Calculated properties

According to PBEsol on r²SCAN+rVV10 geometries, a shorted capacitor of tetragonal (P4mm) PbTiO3 (001) between RuO2-ended SrRuO3(001) electrodes (17 cation planes thick, ending in PbO, at -2% biaxial strain, cubic perovskite SrRuO3 strained to fit the film, abrupt single-domain model) (remark: the same calculation in r2SCAN+rVV10 missed its lab check; sensitive to spin; carriers spilled into the film in r2SCAN+rVV10, so barriers and fields reflect a pinned band edge, not the interface; includes any change in the interface's bonding) has a change in the electron barrier on polarization switching (pointing away from the electrode minus toward it) of 1.54 eV.

At the PBEsol with a finer k-mesh on r²SCAN+rVV10 geometries level, a short-circuited TaN(111)/ZnO(0001)/TaN(111) capacitor with a wurtzite film and N-terminated electrodes (8 cation monolayers, single-domain state, abrupt contacts to rs-TaN strained onto the film) (remark: the same calculation in r2SCAN+rVV10 missed its lab check; an electrode reconstructed; sensitive to the k-mesh; carriers spilled into the film in r2SCAN+rVV10, so barriers and fields reflect a pinned band edge, not the interface; includes any change in the interface's bonding) shows a change in the electron barrier on polarization switching (pointing away from the electrode minus toward it) of -0.59 eV.

At the RPBE on r²SCAN+rVV10 geometries level, the short-circuited Al/PbZr0.5Ti0.5O3/Al heterostructure (tetragonal P4mm film, all layers (001)-oriented) (17 cation planes thick, ending in PbO, ordered alloy, fcc Al strained to fit the film, abrupt single-domain model) (remark: the same calculation in r2SCAN+rVV10 missed its lab check; an electrode reconstructed; includes any change in the interface's bonding) shows a change in the electron barrier on polarization switching (pointing away from the electrode minus toward it) of 0.71 eV.

According to PBEsol on r²SCAN+rVV10 geometries, a short-circuited Pt(110)/wurtzite Al0.67Sc0.33N(0001)/Pt(110) capacitor (thickness 8 cation planes, cation-ordered alloy (zigzag chains of the less abundant cation), fcc-Pt strained in plane to the ferroelectric, atomically sharp interfaces, monodomain) (remark: the same calculation in r2SCAN+rVV10 missed its lab check; the electrode is strained by up to 6.5%; includes any change in the interface's bonding) has a change in the electron barrier on polarization switching (pointing away from the electrode minus toward it) of 0.14 eV.